According to r2SCAN+rVV10, InSbTe4 (space group C2/m) has a shear modulus of 14 GPa and a Young's modulus of elasticity of 38 GPa. According to r2SCAN meta-GGA, Ba2Hg2LaZn (space group P4/mmm) has a shear modulus of 17 GPa and a Young's modulus of elasticity of 44 GPa. According to r2SCAN+rVV10, PbPo (space group P63/mmc) has a shear modulus of 20 GPa and a Young's modulus of elasticity of 51 GPa. According to r2SCAN meta-GGA, TaRu3B (space group Pm-3m) has a shear modulus of 190 GPa and a Young's modulus of elasticity of 470 GPa. According to r2SCAN+rVV10, CsGaS4Sn (space group P2/c) has a shear modulus of 14 GPa and a Young's modulus of elasticity of 36 GPa. According to r2SCAN meta-GGA, MnCd2 (space group Immm) has a shear modulus of 26 GPa and a Young's modulus of elasticity of 69 GPa. At the r2SCAN+rVV10 level, Se4SiZn2 (space group I-42m) shows a shear modulus of 25 GPa and a Young's modulus of elasticity of 64 GPa. At the r2SCAN+rVV10 level, CaCo2NiO6 (space group C2/m) shows a shear modulus of 75 GPa and a Young's modulus of elasticity of 190 GPa. According to r2SCAN meta-GGA, Pt3Sn2Bi (space group Cmcm) has a shear modulus of 41 GPa and a Young's modulus of elasticity of 111 GPa. According to r2SCAN meta-GGA, CoGePa (space group P63mc) has a shear modulus of 41 GPa and a Young's modulus of elasticity of 114 GPa. According to r2SCAN meta-GGA, LiN9Sc5Zr3 (space group Cm) has a shear modulus of 159 GPa and a Young's modulus of elasticity of 381 GPa. At the r2SCAN+rVV10 level, SrCa3Al2Ge2O12 (space group R3m) shows a shear modulus of 115 GPa and a Young's modulus of elasticity of 287 GPa. At the r2SCAN+rVV10 level, ordered GaSb0.5As0.5 (space group Pmn21) shows a shear modulus of 40 GPa and a Young's modulus of elasticity of 98 GPa. According to r2SCAN+rVV10, SnSb2Te4 (space group R-3m) has a shear modulus of 22 GPa and a Young's modulus of elasticity of 55 GPa. According to r2SCAN meta-GGA, Cs6Ni3P4Sb2 (space group Cmcm) has a shear modulus of 9 GPa and a Young's modulus of elasticity of 24 GPa. At the r2SCAN meta-GGA level, Sn3Ge5Si2O20 (space group P2) shows a shear modulus of 137 GPa and a Young's modulus of elasticity of 346 GPa.